Calculations on tetragonal Pt8Ta (I4/mmm) with EAM (force field) (remark: without LO-TO splitting) yield an ω_max(Γ) of 145 cm⁻¹.

Calculations on tetragonal AgBaMg2Si (I4mm) with DFT (PBEsol) (remark: without LO-TO splitting) yield an ω_max(Γ) of 282 cm⁻¹.

With DFT (PBEsol), we obtain for monoclinic H2HfSe2 (C2/m) (remark: doubtful: it relaxed to a cell whose proportions differ from the given one's by over 8%; without LO-TO splitting) an ω_max(Γ) of 4186 cm⁻¹.

Calculations on cubic InIrMgZr (F-43m) with DFT (PBEsol) (remark: without LO-TO splitting) yield an ω_max(Γ) of 294 cm⁻¹.